First-principles data

crystal; symmetry; case; theory; result
Pt3In; I4/mmm; -; phonons alone in r2SCAN, at 300 K; electron mean free path λ at room temperature (r2SCAN) 6.9 nm
Zr3Ga; I-4; -; r2SCAN, from the Fermi surface; average plasma frequency 1.49 eV
FePS; P21/c; temperature: 300; r²SCAN; "r2SCAN-BTE phonon thermal conductivity at room temperature, maximised over all directions 67.20 W m-1 K-1; direction-averaged phonon thermal conductivity of the isotopically pure crystal at room temperature from the Boltzmann transport equation with r2SCAN 68.45 W m-1 K-1; four-phonon scattering fraction for heat-carrying modes at room temperature from the Boltzmann transport equation with r2SCAN 5 %; phonon mean free path at 50% cumulative lattice thermal conductivity at room temperature (BTE, r2SCAN) 77.5 nm"
Al4Sb2O9; R-3; -; r²SCAN; calculated band gap 3.54 eV